one Cl atom replacing one O atom in a-InGaZnO4 at a reduced density of 5.53 g/cm³, O site originally coordinated by Ga (1.85 Å), Zn (1.93 Å) and In (2.14 Å), EF at the CBM, referenced to ½Cl2 and ½O2 | HISS (remark: a learned potential made the glass; not checked against measurements; one site in one model; includes a lasting rearrangement of the glass) | formation energy (charge +1): 1.74 eV
3C-SiC (F-43m) containing 1.8×10²¹ cm⁻³ of substitutional Sn_C (3.7% of the C sublattice), periodic dopants in charge state q = 0, undoped lattice parameters from r2SCAN, w/o SOC | DFT-r2SCAN (remark: not checked against measurements) | number of free carriers per dopant in the host's bands: 0.00
elementary step CH3OH* → CH2OH* + H* on the Si-terminated (011) surface of MnP-type RhSi (axes b < a < c) | r2SCAN+rVV10//rev-vdW-DF2 (remark: not checked against measurements) | reaction energy (each species adsorbed separately): 0.30 eV
Al-rich planar antiphase boundary with habit plane (1 1 1) and shift vector 1/2[1 -1 1] in NiAl with the CsCl structure | DFT-r2SCAN | excess volume per area (against the perfect crystal with as many atoms): 0.24 Å | shortest Al-Al distance: 2.63 Å | shortest Al-Ni distance: 2.40 Å | shortest Ni-Ni distance: 2.57 Å
gaseous PCl2(SMe), name: dichloro(methanethiolato)phosphine | B2GP-PLYP-D3(BJ)//ωB97X-D3(BJ) (remark: not checked against measurements) | vertical ionization energy: 9.65 eV | adiabatic ionization energy: 8.87 eV | adiabatic electron affinity: 1.18 eV | anion vertical detachment energy: 2.98 eV
MgCl2(s) in R-3m, etch reaction MgCl2(s) + HCOOH(g) → MgCl(HCOO)(g) + HCl(g) | r2SCAN+rVV10 | overall reaction energy per atom removed: 2.47 eV
hydrogen-occupied oxygen vacancy (one H) in a-In-Ga-Zn-O, metal atomic ratio In:Ga:Zn = 5:1:6, charge state -1, H–In bond lengths 1.81, 2.08 and 2.21 Å, nearest H–O distance 2.47 Å | DFT-r2SCAN (remark: a learned potential made the glass; this method's wavenumbers just missed their lab check) | highest harmonic wavenumber of H: 1576 cm-1 | Bader charge of H: -0.47 e
copper in No. 225, constant hydrostatic P = 8 GPa, tension ∥ [111], other σij relaxed, σ and ε referenced to the state under P alone | DFT-r2SCAN | lowest phonon frequency (over a small supercell's wavevectors without the translations, negative if imaginary, at 7.5% tensile strain): 2.80 THz | lowest phonon frequency (over a small supercell's wavevectors without the translations, negative if imaginary, at 10% tensile strain): 2.27 THz
OH-terminated amorphous Al2O3 (7.2 OH nm⁻²), reaction [C6H5S]* + Mo(CO)6 → [C6H5S]Mo(CO)5* + CO at a full inhibitor layer of benzenethiol (bound by PhSH + OH* → C6H5S* + H2O; 2.7 per nm²), less one molecule per cell,, 10 Pa gas pressure, 1.11 nm² cell | transition-state theory on r2SCAN+rVV10 (remark: not checked against measurements; one patch of a glass that a learned potential made; the slab has a lower form; with estimated vibrations) | Arrhenius activation energy of the reaction from the adsorbed state (250 °C): 1.06 eV | log10 of the prefactor of the reaction from the adsorbed state in s⁻¹ (250 °C): 13.1 | log10 of the rate constant of the reaction from the adsorbed state in s⁻¹ (250 °C): 2.9 | log10 of the reverse rate constant in s⁻¹ (250 °C): 6.8 | log10 of the reaction probability per collision (250 °C): -8.3
Rh in Fm-3m, Cu on Rh's site | DFT-r2SCAN (remark: not checked against measurements) | solution energy (against bulk Cu): 0.33 eV
electron-impact cracking of AlCl2(OH2) gas to AlCl(OH2)⁺ + Cl + 2e⁻ | CCSD(T)//ωB97X-D3(BJ) (remark: not checked against measurements) | thermochemical threshold energy at 0 K: 11.09 eV
barium gallium germanide (BaGaGe) in No. 194, at the r2SCAN equilibrium geometry | LAK + Boltzmann transport with a constant mean free path (remark: the same calculation in r2SCAN missed its lab check) | apparent carrier density from the size of the mean Hall coefficient at 295 K: 2.22 ×10²² cm⁻³ | Hall mobility at 295 K per nm of mean free path: 1.06 cm²/(V s)
sp²-bonded a-BN with one extra Zn atom, charge state 0, averaged over cells | PBEsol on r2SCAN geometries (remark: not checked against measurements; the glass is a bond-switching model; an electronic state is unsure; may be too low, as a lower state was found) | barrier to migrate 10 Å from its lowest site: 2.99 eV
non-crystalline HfO2 with 6.7 F atoms per square nanometre, reaction Hf* + 4 F* + 2 SiI4(g) → Hf vacancy + HfF2I2(g) + 2 SiFI3(g) at a top Hf atom (originally bonded to 5 F and 1 O), 1.19 nm² slab cell | HSE06-D3(BJ)//r2SCAN+rVV10 (remark: r2SCAN+rVV10 missed its lab check on which materials etch; one patch of a glass that a learned potential made; the surface is metastable, as it has a lower form) | overall reaction energy per atom removed: 3.68 eV
F/Si(111) (1 ML, one F on each top Si), surface Si atom (bonded to 3 Si, and to Cl of the adsorbate; 1.6 Å below the adsorbate-free surface's top heavy atom) beside reacted HfCl4 (split into Cl3FHf (with F from the slab, on F) and Cl (on Si)), coverage = 0.87/nm2 | r2SCAN on r2SCAN+rVV10 geometries (remark: an idealized termination; other products may be lower) | Bader charge of Si (ground state): 0.60 e | Bader charge of Si (with the core hole, counting its charge): -0.57 e
the gas-phase dissociative electron attachment e⁻ + MoCpCl(CO)2 → MoCpCl(CO)⁻ + CO | ωB97M-V//ωB97X-D3(BJ) (remark: not checked against measurements; a ground state's spin is unsure) | thermochemical threshold energy at 0 K: -0.10 eV